Calculated properties

Tetrakis(ethylmethylamido)hafnium adsorbed on a full inhibitor layer of aniline (bound by aniline → C6H6N* + ½ H2; 2.7 per nm²) on bare (110) face of tungsten (slab cell with a surface area of 1.48 nm²) was studied in r2SCAN+rVV10, where its shortest distance from the molecule's H to an inhibitor's H equals 2.15 Å, its height of the precursor's Hf above the undisturbed layer's top heavy atom equals 2.1 Å and its net Bader charge of the adsorbed molecule equals -0.01 e.
Within r2SCAN+rVV10, (1-ethyl-1,4-cyclohexadiene)(ethylbenzene)ruthenium adsorbed on a full inhibitor layer of aniline (bound by aniline → C6H6N* + ½ H2; 5.4 per nm²) on bare (111) face of copper (slab cell with a surface area of 1.48 nm²) is found to have a shortest distance from the molecule's H to an inhibitor's H of 2.15 Å, a height of the precursor's Ru above the undisturbed layer's top heavy atom of 4.1 Å and a net Bader charge of the adsorbed molecule of 0.02 e.